[rev-vdW-DF2] IrPb in No. 194: density of states within about 0.2 eV of the Fermi energy = 0.488 states/eV per atom, mean carrier speed at the Fermi energy = 6.103 10⁵ m/s
[HSE06] BaIrGa₂ in No. 63 (remark: doubtful): density of states within about 0.2 eV of the Fermi energy = 0.393 states/eV per atom
[HSE06] HfTi3C2N2 in R-3m: density of states within about 0.2 eV of the Fermi energy = 0.252 states/eV per atom
[HSE12] Sc₂RePt₃Si₄ in No. 115, using the Y₂RePt₃Si₄ cell parameters: density of states within about 0.2 eV of the Fermi energy = 0.276 states/eV per atom
[MS1] Ta3WB3 in R3m, +1.5% uniaxial strain along [0001]: density of states within about 0.2 eV of the Fermi energy = 0.415 states/eV per atom
[r²SCAN] Mo₃CoPt₂Ni₂ in No. 47, using the Fe₃CoPt₂Ni₂ cell parameters: density of states within about 0.2 eV of the Fermi energy = 0.908 states/eV per atom
[PBEsol+SOC] LaIr₂Zn₂ in No. 139, strained +5.4% in shear between [100] and [001]: density of states within about 0.2 eV of the Fermi energy = 0.513 states/eV per atom
[OFR2] LuScP₂ in No. 166: density of states within about 0.2 eV of the Fermi energy = 0.112 states/eV per atom